Simulation summary

Formula	Symmetry	System	Theory	Remark	Result
cubic potassium sulfide (K2S)	Fm-3m	-	LDA	-	min. optical phonon freq. at Γ (imag. as negative) 135.4 cm⁻¹; direction-averaged optical dielectric constant 3.243
rhombohedral GaBP2	R3m	-1% [0001] uniaxial strain	MACE-MPA-0 (machine-learned potential)	-	min. optical phonon freq. at Γ (imag. as negative) 117.2 cm⁻¹
cubic TiMo3 intermetallic	Pm-3n	-	EAM (force field)	-	min. optical phonon freq. at Γ (imag. as negative) 160.6 cm⁻¹
orthorhombic TiSiO4	Cmmm	-	PBE	doubtful	min. optical phonon freq. at Γ (imag. as negative) 25.36 cm⁻¹; direction-averaged optical dielectric constant 5.749